First-principles data

SiO2 film on the Si(001) substrate in model 2, mean line of the regular Si atoms inside the amorphous SiO2 in a stack
functional: PBEsol ΔSCF on HSE06 geometries
remark: one small model of the interface; the frozen core made Si's shifts 12% too large in test molecules; includes this model's interface dipole
Si 2p binding energy shift relative to the average inside the Si layer: 3.80 eV